Simulation summary

## tetragonal Ca3MgO4 [P4/mmm]
PBEsol results
lowest optical phonon at the zone centre (negative if imaginary): -62.65 cm⁻¹

## rhombohedral ordered In0.5Ga0.5AlO3 [R3], +2.4% biaxial strain parallel to (0001), zero out-of-plane strain
WC results
calculated smallest direct gap: 2.554 eV